DFT results

ωB97M-V//ωB97X-D3(BJ) gives the exchange reaction RuOF4(g) + Zn(C2H5)2(g) → RuO(C2H5)F3(g) + Zn(C2H5)F(g) (remark: not checked against measurements) an enthalpy of reaction at 298 K of -183.7 kJ mol⁻¹, a reaction Gibbs free energy (T = 100 °C, p = 1 bar) of -184.0 kJ mol⁻¹, a reaction Gibbs free energy (T = 200 °C, p = 1 bar) of -184.6 kJ mol⁻¹, a reaction Gibbs free energy (T = 300 °C, p = 1 bar) of -185.3 kJ mol⁻¹ and a reaction Gibbs free energy (T = 400 °C, p = 1 bar) of -186.0 kJ mol⁻¹. DFT-r2SCAN gives an O atom (bonded to 2 Ga and 1 Zn; 2.67 Å from the defect) at an O vacancy holding one H (charge +1; as H on metal; the missing O was bonded to 3 Ga; nearest metals Ga at 1.6 Å, Ga at 1.9 Å, Ga at 2.3 Å, Ga at 3.2 Å and Ga at 3.6 Å) in amorphous gallium-zinc oxide (5:1 Ga:Zn) (remark: not checked against measurements; a learned potential made the glass; includes a lasting rearrangement of the glass; without the cell's charged background, about 0.2 eV higher per unit of positive charge; with the core hole its sign may differ) an initial-state oxygen 1s core-electron binding energy minus its mean value in the film without defects of -0.15 eV and a defect-induced initial-state shift in the O 1s binding energy of the same atom of -0.37 eV. RPBE//rev-vdW-DF2 gives C2H5 adsorbed on the Ru(0001) surface with 1.9 preadsorbed Cp ligands per nm² (1.59 nm² cell) (remark: the same calculation in rev-vdW-DF2 missed its lab check on clean surfaces; the clean surface's cell may differ in width) a shift in adsorption energy vs. the clean surface (positive if weaker) of 0.34 eV. r²SCAN on r²SCAN+rVV10 geometries gives the reaction Se-Se + CH3OH → Se-OCH3 + H-Se of one molecule with one Se-Se bond in amorphous GeSe2 (at one 2.38 Å bond picked for a low transition state, with the attacked Se bonded to 1 Ge and 1 Se, and the leaving Se to 1 Ge and 1 Se at an angle of 96° to the bond) (remark: the same calculation in r2SCAN+rVV10 missed its lab check on reaction energies; a learned potential made the glass; counted from a lower form of the glass) a ΔrE relative to the infinitely separated molecule and glass, negative if exoergic of 1.26 eV. transition-state theory on RPBE gives a tin adatom on magnesium (0001) (remark: the same calculation in r2SCAN+rVV10 missed its lab check on barriers; the prefactor is assumed, and may be tenfold off; only a scale, as the barrier is under 3 kT) a hopping rate per path in the easiest direction at 25 °C of 9.6e+11 s⁻¹, a hopping rate per path in the easiest direction at 100 °C of 1.7e+12 s⁻¹, a hopping rate per path in the easiest direction at 250 °C of 3.8e+12 s⁻¹ and a hopping rate per path in the easiest direction at 400 °C of 6.1e+12 s⁻¹. r²SCAN with HSE06 band edges gives an interstitial cobalt atom in HfZrO4 (No. 2) (an ordered alloy) (remark: a lower state may be missing; less sure for a partly filled d or f shell; the host's gap may be too narrow) an acceptor level (0/-) above Ev of 4.43 eV and an acceptor level (0/-) below Ec of 0.94 eV. HSE06-D3(BJ)//r²SCAN+rVV10 gives the reaction O-Ti(C5Me5)(OMe)2* + H2O → O-Ti(C5Me5)(OH)(OMe)* + MeOH (co-reactant's ligand exchange; following O-H* + Ti(C5Me5)(OMe)3 → O-Ti(C5Me5)(OMe)2* + MeOH; the grafted Ti is bonded to one O of the surface) on hydroxylated anatase TiO2(001) with 4.7 terminal OH/nm² (1.28 nm² cell) (remark: not checked against measurements) an E_ads of the unreacted molecule (negative = bound) of -0.81 eV, a reaction energy with both reactants and products at infinite separation of 0.04 eV, an E_rxn with the gaseous product still adsorbed, relative to the separated reactants of -0.04 eV and a desorption energy of the gas-phase product of 0.08 eV. DD-PBE0 on HSE06 geometries gives a native oxygen interstitial paired with an yttrium-on-aluminum substitution in sapphire (Al2O3) (charge +1, spin 1/2, about C1 symmetry, nucleus: Al with 6 O at 1.77 to 1.96 Å, 1.79 Å from the atom with the most spin) (remark: the isotropic part lacks core polarization) a ²⁷Al isotropic hyperfine coupling constant of -18.0 MHz and a b(²⁷Al) = (A∥ − A_iso)/2 of 1.52 MHz.